Calculated properties

hydroxylated α-cristobalite SiO₂(101) with 4.9 single silanols per nm², reaction O-Ni(C5H5)* + N2H4 → O-Ni(NHNH2)* + CpH (co-reactant's ligand exchange; following O-H* + NiCp2 → O-Ni(C5H5)* + CpH; the grafted Ni is bonded to one O of the surface), A = 1.63 nm² per surface cell by HSE06-D3(BJ)//r²SCAN+rVV10 (remark: r2SCAN+rVV10 missed its lab check on barriers) → activation barrier (from the adsorbed state) 1.69 eV, transition-state energy (relative to the separated reactants) 0.52 eV, reverse barrier (from the adsorbed products) -0.05 eV, overall barrier (largest rise from any state to a later one, desorption included) 1.74 eV